When Be+Zr co-substituted rocksalt AlN (cation-site fractions: 4.17% Be, 4.17% Zr) (relaxed lattice parameters and positions (zero stress), one Al₄₄Be₂Zr₂N₄₈ SQS, no configurational averaging) is calculated with r2SCAN+rVV10, the mean Bader charge of Al is 2.54 e, the mean Bader charge of Zr is 2.38 e, the mean Bader charge of Be is 1.74 e and the mean Bader charge of N is -2.50 e.

We ran r2SCAN+rVV10 on B3 (zinc blende) Al₀.₇₅Sc₀.₂₅N substitutionally doped with 4.17 cation% Ca and 4.17 anion% O (relaxed lattice parameters and positions (zero stress), one Al₃₄Sc₁₂Ca₂N₄₆O₂ SQS, no configurational averaging) and found that its mean Bader charge of Al is 2.48 e, its mean Bader charge of Sc is 1.86 e, its mean Bader charge of Ca is 1.43 e, its mean Bader charge of N is -2.31 e and its mean Bader charge of O is -1.70 e.

When Ca/Si co-substituted Al₀.₇₅Sc₀.₂₅N in the layered hexagonal phase, kept flat, with cation-site fractions of 4.17% and 4.17%, respectively (relaxed lattice parameters and positions (zero stress), one Al₃₂Sc₁₂Si₂Ca₂N₄₈ SQS, no configurational averaging) is calculated with r2SCAN+rVV10, the mean Bader charge of Al is 2.51 e, the mean Bader charge of Si is 3.11 e, the mean Bader charge of Sc is 1.88 e, the mean Bader charge of Ca is 1.39 e and the mean Bader charge of N is -2.33 e.

When Sr+Si co-substituted rocksalt AlN (cation-site fractions: 4.17% Sr, 4.17% Si) (relaxed lattice parameters and positions (zero stress), one Al₄₄Sr₂Si₂N₄₈ SQS, no configurational averaging) is calculated with r2SCAN+rVV10, the mean Bader charge of Al is 2.54 e, the mean Bader charge of Si is 3.12 e, the mean Bader charge of Sr is 1.35 e and the mean Bader charge of N is -2.51 e.

We ran r2SCAN+rVV10 on Ca/Ti co-substituted AlN in the layered hexagonal phase, kept flat, with cation-site fractions of 8.33% and 8.33%, respectively (in-plane cell vectors of the wurtzite phase's (0001) plane scaled by +1% biaxial strain, one special quasi-random Al₄₀Ca₄Ti₄N₄₈ cell) and found that its mean Bader charge of Al is 2.52 e, its mean Bader charge of Ca is 1.35 e, its mean Bader charge of Ti is 2.06 e and its mean Bader charge of N is -2.38 e.

We ran r2SCAN+rVV10 on layered hexagonal AlN (layers constrained to be planar) co-doped with 8.33% Ti on the cation sublattice and 8.33% C on the anion sublattice (relaxed lattice parameters and positions (zero stress), one Al₄₄Ti₄C₄N₄₄ SQS, no configurational averaging) and found that its mean Bader charge of Al is 2.52 e, its mean Bader charge of Ti is 1.97 e, its mean Bader charge of N is -2.46 e and its mean Bader charge of C is -2.62 e.

When iron-doped AlN, rocksalt phase, doping level 8.33% of cation sites (relaxed lattice parameters and positions (zero stress), one Al₄₄Fe₄N₄₈ SQS, no configurational averaging) is calculated with r2SCAN+rVV10 (remark: an electronic state is unsure), the mean Bader charge of Al is 2.54 e, the mean Bader charge of Fe is 1.54 e and the mean Bader charge of N is -2.46 e.

We ran r2SCAN+rVV10 on Li/P co-substituted AlN in the layered hexagonal phase, kept flat, with cation-site fractions of 4.17% and 4.17%, respectively (relaxed lattice parameters and positions (zero stress), one Al₄₄Li₂P₂N₄₈ SQS, no configurational averaging) and found that its mean Bader charge of Al is 2.53 e, its mean Bader charge of Li is 0.87 e, its mean Bader charge of P is 3.33 e and its mean Bader charge of N is -2.49 e.